Simulation summary

Task: estimate the rev-vdW-DF2 result for the formation of AlBr* and N(CH₃)₂* from Al(N(CH₃)₂)Br* on the Al₃Ta(110) surface terminated by aluminum.
Answer: Al-N distance in the transition state (breaking bond) 2.95 Å, magnitude of the transition state's imaginary frequency (rigid slab) 187 cm-1, net Bader charge on the adsorbate in the transition state -0.81 e and zero-point correction to the forward barrier -0.04 eV